Computed values

With r2SCAN+D4, we obtain for a 2D form of CuAgS6 (C2/m, no. 12) (1 ML) (remark: doubtful: the cell's symmetry or starting geometry may have kept it from a lower structure) a formation energy of -0.04 eV per atom.

Calculations on a neutral vacancy on the Al sublattice (V_Al) (site 4 of 5) in Al7CuNiPt3 (Amm2, no. 38) (supercell of 24 atoms) with r2SCAN+rVV10 yield a density of states within about 0.4 eV of the Fermi level of 0.403 states/eV per atom.

Calculations on a neutral O vacancy (site 2 of 3) in Sr2HfSnO6 (P21/c) (40-atom cell, from the pure elements) with LDA (remark: doubtful: it includes the strain energy of another functional's geometry) yield a formation energy of 5.19 eV.

Calculations on a slab cut parallel to the (100) plane of Au3Pd8 (roughly 8 Å in thickness, corresponding to a {510} face of the cubic parent) with HSE yield a density of states within about 0.2 eV of the Fermi level of 0.688 states/eV per atom.

With LDA, we obtain for Se at the N position (Se_N) (site 6 of 6) in TiZr4HfN6 (P4mm, no. 99) (sublattice concentration 1/24) (remark: doubtful: it includes the strain energy of another functional's geometry) a substitution energy of 5.83 eV.

Calculations on P at the N position (P_N) (4-fold site) in NbBa5N4F2 (Amm2, no. 38) (sublattice concentration 1/16) with r²SCAN (remark: doubtful) yield a substitution energy of -0.05 eV.

Calculations on NbVAu (Cmmm) with HSE yield a longitudinal speed of sound in a polycrystal of 4.885 km/s, a transverse speed of sound in a polycrystal of 2.383 km/s and an elastic Debye temperature of 316.4 K.

Calculations on a neutral Ta antisite on the Nb site (Ta_Nb) (site 1 of 3) in ordered HfTa0.25Nb0.75N2 (Pm, no. 6) (32-atom supercell, referenced to the pure elements) with r2SCAN+SOC (remark: doubtful: it includes the strain energy of another functional's geometry) yield a formation energy of 0.13 eV.

With MACE-MPA-0 (machine-learned potential), we obtain for the Mn3BaAs3(0001) surface (P63/m, no. 176) (thickness t = 10.2 Å) a surface energy of 0.89 J/m².

With r²SCAN, we obtain for the FeNi3(100) surface (P4/nmm, no. 129) (thickness t = 7.3 Å) a mean distance to the nearest neighbour of 2.380 Å, a distance between the film's outermost nuclei of 6.018 Å and a shortest distance between two atoms of 2.342 Å.

Experiment gives undoped GeS2 (amorphous) an optical gap of 3.15 eV. Calculations on Be at the Ge position (Be_Ge) in GeS2 (I-42d, no. 122) (sublattice concentration 1/10) with SOGGA yield a theoretical widest gap near the Fermi level of 2.056 eV and a theoretical gap between filled and empty levels of 0.251 eV.

With EAM (force field), we obtain for Al6Au5Ag3 (Amm2, no. 38) a highest zone-centre vibration of the computed cell of 235.4 cm⁻¹ and an energy of mixing from Au4Al3 and Ag4Al3 in the I4/mmm structure of 0.170 meV/atom.

Calculations on Al4Ga3CuCa2 (P-4m2, no. 115) with r²SCAN yield a density of states within about 0.4 eV of the Fermi level of 0.248 states/eV per atom.

Calculations on the PtLa(110) surface (Fm-3m, no. 225) (thickness t = 16.8 Å) with vdW-DF-cx yield a density of states within about 0.2 eV of the Fermi level of 0.608 states/eV per atom.

Calculations on a neutral vacancy on the Ti sublattice (V_Ti) in Al4Pt2TaTi (Pmm2, no. 25) (32-atom supercell, referenced to the pure elements) with HSE (remark: doubtful: it includes the strain energy of another functional's geometry) yield a formation energy of 1.42 eV.

With MACE-MPA-0 (machine-learned potential), we obtain for Al2CuCo2 (I4/mmm, no. 139) (remark: doubtful: it relaxed to a cell whose proportions differ from the given one's by over 8%) a volume of 12.1 Å³ per atom.